ordered Ga0.5Al0.5P [No. 160], (11-20)-oriented surface, d_slab = 5.8 Å
functional: DFT (PBE)
average nearest-neighbor distance: 2.358 Å
slab thickness between the outermost nuclei: 4.304 Å
separation of the closest pair of atoms: 2.339 Å